LuAl3 (P63/mmc, #194), Cd-for-Al substitution (Cd(Al)), site fraction 1/18
functional: GGA-PBEsol
ΔE_sub: 0.4 eV

NaSb(001) surface (P21/c, #14), 5.5 Å thick
functional: HSE06@PBE
computed direct gap Eg,dir: 1.692 eV
lab value: bulk NaSb (P21/c): band gap 0.82 eV